Calculated properties

According to DFT-r2SCAN, interfacial W at coincident Cu(111)/Ru(0001) (preferred site, one solute per 0.72 nm², interface cell of 13:12 surface cells, relative rotation 16.1°, strain applied to Ru -2.7% and -2.7%) (remark: an idealized interface, with no sites tried inside the Ru) has a d$_{min}$(W-Ru) at the W solute of 2.46 Å, a d$_{min}$(W-Cu) at the W solute of 2.51 Å, a Bader charge of solute W of 0.70 e, a magnetic moment of the W solute (Hirshfeld) of 0.00 Bohr magnetons and a Voronoi volume of the W solute of 12.6 Å3.